Computed values

NaBiSe2 (R-3m) (carriers: holes) was studied in PBEsol, with the gap widened to HSE06's, where its high-frequency dielectric constant with the band gap corrected to the HSE06 value equals 9.7 and its total (electronic + ionic) dielectric constant with the gap shifted to that of HSE06 equals 39.8. GaBaSbO (Pmn2_1, #31) (carriers: holes) was studied in PBEsol, with the gap widened to HSE06's, where its high-frequency dielectric constant with the band gap corrected to the HSE06 value equals 8.1 and its total (electronic + ionic) dielectric constant with the gap shifted to that of HSE06 equals 14.2. barium zincate (P3_121, #152) (carriers: electrons) was studied in PBEsol, with the gap widened to HSE06's, where its high-frequency dielectric constant with the band gap corrected to the HSE06 value equals 3.7 and its total (electronic + ionic) dielectric constant with the gap shifted to that of HSE06 equals 15.6. cubic perovskite strontium lithium hydride (carriers: holes) was studied in PBEsol, with the gap widened to HSE06's, where its high-frequency dielectric constant with the band gap corrected to the HSE06 value equals 4.3 and its total (electronic + ionic) dielectric constant with the gap shifted to that of HSE06 equals 15.2. Within PBEsol, with the gap widened to HSE06's, WB2Se2S2 (P3m1, #156) (carriers: holes) is found to have a high-frequency dielectric constant with the band gap corrected to the HSE06 value of 8.6 and a total (electronic + ionic) dielectric constant with the gap shifted to that of HSE06 of 9.1. the thallium samarium sulfide TlSmS2 (R-3m, #166) (carriers: both) was studied in PBEsol, with the gap widened to HSE06's (remark: 4f levels left out), where its high-frequency dielectric constant with the band gap corrected to the HSE06 value equals 6.6 and its total (electronic + ionic) dielectric constant with the gap shifted to that of HSE06 equals 27.0.